{"compound": "amorphous oxide with a metal composition of In:Ga:Zn = 2:3:1", "system": "O atom (bonded to 3 Ga; 2.87 Å from the defect) at interstitial H (charge -1; as H on metal; nearest metals Ga at 1.5 Å, Ga at 2.4 Å, Ga at 2.8 Å, Ga at 3.1 Å and Ga at 3.3 Å)", "method": "LAK on r2SCAN geometries", "remark": "such values missed their lab check; a learned potential made the glass; usually not the lowest form at this charge; includes a lasting rearrangement of the glass", "¹⁷O quadrupolar coupling constant C_Q [MHz]": 5.33}
{"compound": "gas-phase ion-pair formation e⁻ + WCl5(NHtBu) → WCl4(NHtBu)⁺ + Cl⁻ + e⁻", "method": "PBE0-D3(BJ)//ωB97X-D3(BJ)", "remark": "not checked against measurements", "0 K thermochemical limit for the reaction [eV]": 6.30}
{"compound": "chlorinated α-Al2O3(0001) (5.1 nm⁻² terminal Cl, 5.1 nm⁻² μ-OH)", "system": "reaction O-H* + Zr(NMe2)4 → O-Zr(NMe2)3* + HNMe2 (first ligand exchange), 1.37 nm² surface cell", "method": "HSE06-D3(BJ)//r2SCAN+rVV10", "remark": "r2SCAN+rVV10 missed its lab check on barriers; a higher saddle may lie on the way; a lower path may exist", "forward barrier from an intermediate state [eV]": 3.63, "transition state energy with respect to the isolated reactants [eV]": 0.97, "ΔE‡_rev (referenced to an intermediate) [eV]": 2.76}
{"compound": "wurtzite gallium nitride", "space_group": "P63mc", "system": "interstitial P, neutral charge state with 1 unpaired electron", "method": "r2SCAN + T-matrix", "remark": "not checked against measurements; leaves out scattering by the defect's spin or reorientation", "first (lowest) phonon-scattering resonance frequency, from phase shifts, whether sharp or broad [THz]": 3.6}
{"compound": "Si0.5Ge0.5(100)-(2×1), with one Cl on each dimer atom", "system": "I atom (in H2ISi; bonded to Si) of reacted SiH2I2 (split into ClH2ISi (with Cl from the slab, with no bond to the surface) and I (on Ge)), coverage 0.82 per nm²", "method": "r2SCAN on r2SCAN+rVV10 geometries", "remark": "one random arrangement of the alloy; other products may be lower", "net Bader charge of the iodine atom in the ground state [e]": -0.56, "atoms-in-molecules (AIM) charge on I with the core vacancy present and its charge counted [e]": 0.14, "Bader electrons gained by the adsorbate upon core-hole creation (overestimates the charge transfer)": 0.23}
{"compound": "rutile tin dioxide", "space_group": "P42/mnm", "system": "Mg replacing Sn, N↑ − N↓ equivalent to 1 μB at q = -1 and 0 μB at q = -2", "method": "r²SCAN", "ΔQ in the one-dimensional configuration coordinate diagram (-1/-2) [amu^½ Å]": 0.82, "maximum displacement of any atom between the q = -1 and q = -2 geometries [Å]": 0.02}
{"compound": "single O vacancy near where Al2O3 meets the As-terminated (001) face of In0.5Ga0.5As", "system": "1.8 Å into amorphous Al2O3 from interface 1, the upper As-terminated In0.5Ga0.5As(001) face against Al2O3, site bonded to 4 Al", "method": "HISS", "remark": "one site in one model; one charge is only metastable; the carrier is trapped on other atoms nearby; the same calculation in HSE06 missed its lab check", "E(+1/0) − E_V, with E_V of In0.5Ga0.5As [eV]": -0.17}
{"compound": "Zn-Si co-doped wurtzite Al0.67Sc0.33N with 4.17% Zn and 4.17% Si on the cation sites", "system": "zero stress, single Al28Sc16Si2Zn2N48 SQS, lowest-energy unconstrained switching path found, 48 f.u. reversed", "method": "HSE06 on r2SCAN+rVV10 geometries", "remark": "not checked against measurements", "activation barrier for ferroelectric switching [meV per formula unit]": 64.8}
{"compound": "amorphous GaZnO_x (Ga/Zn = 1/1)", "system": "O atom (bonded to 1 Ga and 2 Zn; 3.56 Å from the defect) at interstitial H (charge +1; as a hydroxyl; nearest metals Zn at 2.4 Å, Zn at 2.5 Å, Zn at 2.5 Å, Ga at 3.0 Å and Zn at 3.0 Å)", "method": "HSE06 on r2SCAN geometries", "remark": "such values missed their lab check; a learned potential made the glass", "¹⁷O quadrupolar coupling constant C_Q [MHz]": 3.59}
{"compound": "SiH2I2(ad) → SiH2I(ad) + I(ad) on Co/Si-terminated CoSi(100) precovered with CH2CHCH2 at 3.4 × 10¹⁴ cm⁻²", "system": "surface cell area 1.17 nm²", "method": "r2SCAN+rVV10//rev-vdW-DF2", "remark": "the same calculation in rev-vdW-DF2 missed its lab check on clean surfaces' barriers; the layer rearranges into a higher form than its reference, and a lower one may exist; it may split as it lands; the barrier may be too high, as the path starts above the reactants' lowest state; the slab's lower magnetic state isn't used", "activation barrier relative to the adsorbed reactant [eV]": 0.71}
{"compound": "cubic indium oxide", "system": "N replacing O, N↑ − N↓ equivalent to 0 μB at q = +5 and 1 μB at q = +4", "method": "r²SCAN", "remark": "it has rearranged away from the named sites; an unsure charge correction; one charge would lose its carrier to a band; the same atoms are lower as another defect; from an extrapolated curve; such values missed their lab check", "lattice relaxation energy in charge state +5, starting from the relaxed structure of charge state +4 [eV]": 0.95, "Huang–Rhys S of the final charge state +5 after a vertical transition at the geometry of charge state +4": 35}
{"compound": "bare Ge(100) in the p(2×2) buckled-dimer reconstruction", "system": "N atom (bonded to 2 C and Ti; one of 2 alike) of intact adsorbed Ti(NMe2)4, at a coverage of 0.78/nm²", "method": "r2SCAN ΔSCF on r2SCAN+rVV10 geometries", "remark": "not checked against measurements; less sure, as electrons probably drifted into a level that the hole pulls down", "N 1s CLS vs. N bonded to 2 C and Ti in gaseous tetrakis(dimethylamido)titanium(IV) [eV]": 0.13, "final-state (screening) part of the N 1s shift (relative to N bonded to 2 C and Ti in gaseous Ti(NMe2)4) [eV]": -1.85}
{"compound": "(0001) slab in vacuum with 7 cation layers cleaved from bulk wurtzite GaN (space group P6_3mc)", "system": "2 × 2, OH⁻ and H⁺ adsorbed on the positive and negative faces respectively, 3 of each per cell, 1 Y for Ga per 35 Å² cell in the middle layers", "method": "LDA on r2SCAN+rVV10 geometries", "remark": "not checked against measurements", "solution energy (taking up rock-salt YN and giving off wurtzite GaN) [eV per Y]": 1.862}
{"compound": "Co", "space_group": "Fm-3m", "system": "in tension along [100], other stresses relaxed", "method": "GGA-PBEsol", "remark": "past the first instability in PBEsol", "lateral strain ε_lat normal to the plane containing the load axis and [010] at 45% longitudinal tensile strain [%]": -7.1, "lateral strain ε_lat normal to the plane containing the load axis and [010] at 47.5% longitudinal tensile strain [%]": -7.3}
{"compound": "Si3Ge (P-4m2) with Sb on 0.521% of the Si sites (1.9×10²⁰ cm⁻³)", "system": "ordered alloy, periodic array of neutral dopants, site beside 2 Si and 2 Ge, at the undoped r2SCAN lattice, site symmetry mm2, no spin-orbit coupling", "method": "LAK on r2SCAN geometries", "remark": "the same calculation in HSE06 missed its lab check; another form is close in energy, and other methods may prefer it; the sampled k-points may miss some valleys", "electron optical effective mass (undoped host, same electron concentration, jellium background) [m0]": 0.444, "Drude plasma frequency of the pristine host with the same electron concentration and a uniform compensating background [eV]": 0.765}
{"compound": "Mn_Si substitutional defect at the (111) twin boundary in MnP-type NiSi", "system": "solute swapped for a Si atom 1.6 Å from the plane of the boundary, one per 1.14 nm² of boundary area", "method": "r²SCAN", "remark": "not checked against measurements", "bulk-to-segregation-site energy difference for the solute, substitutional in bulk NiSi as reference (negative = exothermic segregation) [eV]": 0.29}
{"compound": "Cu interface diffusion at the Ru(0001) ∥ TiN(111) CSL interface (Ti termination)", "system": "16:13 surface unit cells, twist angle 13.9°, in-plane strain in TiN of 0.3% and 0.3%", "method": "RPBE", "remark": "the same calculation in r2SCAN missed its lab check; an idealized interface", "migration energy of the Cu–vacancy pair on Ru sites along [2-1-10] [eV]": 2.18, "migration energy of the Cu–vacancy pair on Ru sites along [01-10] [eV]": 2.18}
{"compound": "extra H atom at an interstitial site in an amorphous ZrO2 stack between TiN(001) electrodes, O-enriched by 5.2 per nm²", "system": "in the electrode, 2.7 Å from interface 1, 8.6×10¹³ cm⁻²", "method": "GGA-PBEsol", "remark": "one site in one model", "Bader charge of the H atom [e]": 0.17}
{"compound": "amorphous oxide with a metal composition of In:Ga:Zn = 5:1:3", "system": "O atom (bonded to 2 In and 1 Ga; 3.07 Å from the defect) at an O vacancy (charge 0; the missing O was bonded to 4 In; nearest metals In at 1.8 Å, In at 1.9 Å, In at 1.9 Å, In at 3.6 Å and In at 3.7 Å)", "method": "HSE06 on r2SCAN geometries", "remark": "such values missed their lab check; a learned potential made the glass", "¹⁷O quadrupolar coupling constant C_Q [MHz]": 4.83}
{"compound": "silicon carbide", "space_group": "F-43m", "system": "Sc substituting for Si at the C core of a 90° Shockley partial, Burgers vector 1/6⟨112⟩, line along ⟨110⟩, glide plane (111), core structure: glide set, with the double-period reconstruction, one defect per 12.3 Å of line", "method": "HSE06 on r2SCAN geometries", "remark": "the same calculation in r2SCAN missed its lab check in Si", "defect–dislocation interaction energy at E_F = E_g/2 above the VBM, attraction counted as positive, charge 0 at the core and -1 in bulk [eV]": 1.57, "E_b to the dislocation (q = 0, E_b > 0 attractive) [eV]": 2.12, "E_b to the dislocation (q = -1, E_b > 0 attractive) [eV]": 1.46}
{"compound": "decomposition of surface-bound N2O to surface-bound NO and N on Mo(110) with 1.7 coadsorbed C6H6 per nm²", "system": "surface cell area 1.75 nm²", "method": "rev-vdW-DF2", "remark": "this method missed its lab check on clean surfaces' barriers; the barrier may be too high, as the path starts above the reactants' lowest state; the layer rearranges into a higher form than its reference, and a lower one may exist; a lower path, on which other bonds change too, may exist; the clean surface's cell may differ in width; the clean surface's value is doubtful", "change in transition-state energy from the clean surface, with both energies relative to the gas [eV]": 0.18}
{"compound": "conversion of surface-bound Rh(N,N′-dimethylacetamidinato)(CO)2 into Rh(CH3NC(CH3)NCH2)(CO)2* and an adsorbed H atom on a (111) rhodium surface with 23.5 coadsorbed B atoms per nm²", "system": "1.57 nm² cell, Me-amd: N,N'-dimethylacetamidinate", "method": "optB88-vdW//rev-vdW-DF2", "remark": "the same calculation in rev-vdW-DF2 missed its lab check on clean surfaces' barriers; the surface itself rearranges; the layer rearranges into a lower form than its reference; an adsorbed state may be short-lived; the layer has a lower arrangement that the search missed; the search may have missed a lower arrangement of the layer", "reverse reaction barrier with respect to separately adsorbed products [eV]": 1.65}
{"compound": "Si2N2O in the amorphous state", "system": "reaction Si-O + H2S → Si-SH + H-O of one molecule with one Si-O bond, single typical site: bond length 1.64 Å, Si under attack with 1 O and 3 N neighbors, departing O with 2 Si neighbors and a bond angle of 133°", "method": "PBE0-D3(BJ) on r2SCAN+rVV10 geometries", "remark": "not checked against measurements; a learned potential made the glass; other bonds change too", "reactant complex energy with respect to the isolated molecule and the empty glass [eV]": 1.26}
{"compound": "In replacing Si near the interface of an amorphous SiO2 layer on amorphous InGaZnO4", "system": "0.2 Å from interface 1 in a-SiO2, coordinated by 4 O", "method": "HISS", "remark": "one site in one model; the same calculation in HSE06 missed its lab check", "(0/-1) charge transition level above the a-InGaZnO4 VBM [eV]": 1.52}
{"compound": "(110) surface of tungsten, initially bare, with 7.1 fluorine atoms added per square nanometer", "system": "recoil ejection of W from the surface, one trajectory following a 11.98 eV push of W directly away from the surface along its normal, 10 W-W and 2 W-F bonds holding it, 1.55 Å beneath the uppermost atom, 0.85 nm² cell at 0 K", "method": "r2SCAN molecular dynamics", "potential energy gain after 15.68 fs [eV]": 1.65, "potential energy gain after 33.09 fs [eV]": 3.47, "potential energy gain after 51.88 fs [eV]": 5.50, "potential energy gain after 74.77 fs [eV]": 6.56, "potential energy gain after 97.65 fs [eV]": 7.59, "potential energy gain after 127.07 fs [eV]": 9.14}
{"compound": "hydrogen-covered germanium (001) 2×1 surface", "system": "reaction SiH4(g) + H* → SiH3* + H2(g) (exchange with a surface group; the molecule's Si atom gives one of its own H atoms to the leaving group, and takes the surface's) at a surface Sn atom next to Ge, 2.56 nm² surface cell", "method": "transition-state theory on ωB97M-V//r2SCAN+rVV10 with a CCSD(T) cluster correction", "remark": "not checked against measurements; a lower path may exist", "log rate (base 10, s⁻¹ per free site) with the gas at 1 Torr as the initial state, at 300 °C": -15.2, "log rate (base 10, s⁻¹ per free site) with the gas at 1 Torr as the initial state, at 400 °C": -12.1, "log rate (base 10, s⁻¹ per free site) with the gas at 1 Torr as the initial state, at 500 °C": -9.8, "log10 of the rate constant in s⁻¹ from the adsorbed state at 300 °C": -8.2, "log10 of the rate constant in s⁻¹ from the adsorbed state at 400 °C": -4.9, "log10 of the rate constant in s⁻¹ from the adsorbed state at 500 °C": -2.4}
{"compound": "Au substituting for Ir in amorphous Ir45Ta55", "system": "avg. over sites", "method": "RPBE on r2SCAN geometries", "remark": "not checked against measurements; a learned potential made the glass; only 2 sites gave a value; sites were chosen for an easy hop of the host's atom", "defect-pair binding energy with a neighbouring V_Ir (positive: attractive, negative: repulsive) [eV]": 0.14, "ΔE‡ for the hop into a neighboring Ir vacancy [eV]": 0.70}
{"compound": "single Co adatom on a pseudomorphic Co overlayer one atomic layer thick on Ru(0001)", "method": "RPBE", "remark": "the same calculation in r2SCAN+rVV10 missed its lab check on metal adatoms; it's partly embedded in the top layer; the added element's arrangement is assumed", "E_ads (vs. isolated atom, negative = bound) [eV]": -3.569}
{"compound": "Ni2Al3", "space_group": "P-3m1", "system": "Pt migration by the vacancy mechanism, on Al's site, paired with a vacancy of Al, rich limits set by the pure elements or spontaneous vacancies, ignoring other compounds", "method": "PBEsol on r2SCAN geometries", "remark": "the same calculation in r2SCAN missed its lab check; an upper bound; diffusion in real samples may be far faster", "diffusion activation energy at the equilibrium vacancy concentration under Ni-rich conditions [eV]": 3.02, "diffusion activation energy at the equilibrium vacancy concentration under Al-rich conditions [eV]": 4.05}
{"compound": "nitrogen outdiffusion at the copper (110) surface", "system": "1.8 N atoms/nm², from the lowest-energy site at a depth of 2.15–4.3 Å to the lowest-energy site within 2.15 Å below the surface", "method": "BEEF-vdW + harmonic transition-state theory on rescaled rev-vdW-DF2 geometries and vibrations", "remark": "the same calculation in rev-vdW-DF2 missed its lab check; a whole plane shifted sideways, so it may depend on the slab's size", "log10 of the rate coefficient in 1/s at 200 °C": 6.5, "log10 of the rate coefficient in 1/s at 300 °C": 7.7, "log10 of the rate coefficient in 1/s at 400 °C": 8.5}
{"compound": "monoclinic HfO2", "space_group": "P21/c", "system": "F on O's site next to Sn on Hf's site, charge 0, spin 1/2, on the O site with 3 Hf at a mean 2.08 Å, about C1 symmetry, nucleus: O with 2 Hf at 2.04 to 2.06 Å and 1 Sn at 2.15 Å, 2.15 Å from the atom with the most spin", "method": "r2SCAN on HSE06 geometries", "remark": "this charge is never the stable one; in a test radical the isotropic part was over 25% off the all-electron value", "¹⁷O hyperfine coupling (A_xx + A_yy + A_zz)/3 [MHz]": -35.7, "¹⁷O anisotropic HFCC A_aniso (A∥ = A_iso + 2A_aniso) [MHz]": -8.63}
{"compound": "amorphous oxide with a metal composition of In:Ga:Zn = 10:1:1", "system": "In atom (neighbours O at 2.10, 2.14, 2.14 and 2.21 Å; H at 1.80 Å; nearest metal In at 3.32 Å; 1.8 Å from the defect) at an O vacancy with one H 3.1 Å away (charge -1; as H on metal; the missing O was bonded to 4 In; the metals nearest to the vacant site are In at 1.7 Å, In at 1.9 Å, In at 2.2 Å, In at 3.1 Å and In at 3.7 Å)", "method": "HSE06 on r2SCAN geometries", "remark": "such values missed their lab check, which had only other elements; a learned potential made the glass; it may ionize in a larger cell; metals trap two of the electrons, and in HSE06 such forms are almost never as stable as charge +1", "C_Q (e²qQ/h) of ¹¹⁵In [MHz]": -161, "quadrupole asymmetry parameter η": 0.76}